DFT results

hexagonal CuPtBa₂Sb₂ (P-6m2, hexagonal) (+3% biaxial strain in (0001), no Poisson relaxation) was studied in MACE-MPA-0 (machine-learned potential), where its energy relative to the unstrained cell equals 22.97 meV/atom and its mean in-plane stress, positive in tension equals 3.739 GPa. tetragonal PdNiHf₈ (P4/mmm, tetragonal) (ε = +2% along [110], all other strain components zero) was studied in MACE-MPA-0 (machine-learned potential), where its energy relative to the unstrained cell equals 3.977 meV/atom and its uniaxial stress, positive in tension equals 3.139 GPa.